* Ba center in 10-nm-thick Ga₂₀In₁₆N₃₆: drift-diffusion with HSE06 capture coefficients and radiative matrix elements log10 of the internal quantum efficiency at 10 A/cm² -1.66 %
* Ba center in 10-nm-thick Al₇Ga₁₄In₁₅N₃₆: drift-diffusion with HSE06 capture coefficients and radiative matrix elements log10 of the internal quantum efficiency at 10 A/cm² -0.392 %
* Ca center in 4-nm-thick Ga₂₄In₁₂N₃₆: drift-diffusion with HSE06 capture coefficients and radiative matrix elements log10 of the internal quantum efficiency at 10 A/cm² 1.89 %